| Compound | Symmetry | Method | a [Å] | c [Å] |
|---|---|---|---|---|
| Hf$_5$FeBi$_3$ | P6$_3$/mcm, no. 193 | PBE | 8.847 | 5.841 |